| Crystal | Symmetry | Case | Theory | Result | experimental value |
|---|---|---|---|---|---|
| willemite-II Si3N4 | I-43d | - | PBE0@PBE | calculated minimum direct energy gap 6.376 eV | Si3N4 (c (cubic), Fd-3m): band gap 4.8 eV |
| trigonal Mg3 Se2 Te1 | P3m1, trigonal | -0.75% biaxial strain parallel to (0001) | PBEsol | volume per atom 28.2 Å³ per atom | - |
| HfSeTe | - | sheet, +2.4% biaxial strain in its plane | PBE | electron affinity χ 4.68 eV | - |
| HfZr2Ni3 | Amm2 | +3.6% uniaxial strain along [100] | PBE | volume per atom 16.7 Å³ per atom | - |
| NbMnFe4 | P-6m2 | - | PBE | ΔE$_{f}$ -0.05 eV/atom | - |
| cubic Ag3 Li4 Na1 S4 | P$\bar{4}$3m, cubic | (001) biaxial strain, ε$_{∥}$ = +2%, ε$_{⊥}$ = 0 | PBE | energy difference ΔE with respect to the unstrained lattice 4.353 meV per atom; average of the two in-plane principal stresses (tension taken as positive) 1.969 GPa | - |
| trigonal Al1 In5 Li6 | P3m1, trigonal | - | PET-MAD-S 1.6 (machine-learned potential) | volume per atom 19.2 Å³ per atom | - |
| trigonal Cd1 Hg1 Se1 Te1 | P3m1, trigonal | - | PBE | ΔE$_{f}$ -0.35 eV/atom | - |
| trigonal Al5 In1 Sb6 | P31m, trigonal | -1% biaxial strain parallel to (0001) | PET-OMat-S (machine-learned potential) | volume per atom 30.7 Å³ per atom | - |
| tetragonal C1 Ge1 Si2 | P$\bar{4}$m2, tetragonal | - | PBE | unit-cell parameter a 3.451 Å; unit-cell parameter c 5.135 Å; density 3.824 g/cm³; average nearest-neighbour interatomic distance 2.079 Å; shortest C–neighbor distance in the first coordination shell 1.995 Å; maximum distance from C to its first-shell neighbors 1.995 Å | - |
| Sn2SeTe | P4/mmm | - | PBEsol | volume per atom 28.8 Å³ per atom | - |
| monoclinic Sb1 Sc1 Se1 Te2 | P2$_{1}$/m, monoclinic | -4.5% biaxial strain parallel to (001) | PBEsol | calculated band gap E$_{g}$ 0.59 eV | - |
| Ag3Sb | Pmm2 | +4.5% shear strain between [001] and [010] | r²SCAN | calculated band gap E$_{g}$ 0.00 eV | unstrained Ag3Sb (phase not stated): band gap 0 eV (metallic, no gap) |
| trigonal Al1 In1 N1 Sb1 | P3m1, trigonal | -1% axial strain in the [0001] direction | PBE | volume per atom 22.1 Å³ per atom | - |
| Pt3TeSSe4 | - | sheet, +1.6% uniaxial strain along a shortest lattice vector | HSE06@PBE | calculated band gap E$_{g}$ 1.74 eV | - |
| TiO2 | Fm-3m | on the lattice of ZrO2 | PBE | orientationally averaged effective hole mass (harmonic average) 0.567 mₑ | unstrained TiO2 (anatase, I41/amd): hole mass 0.8 m_e |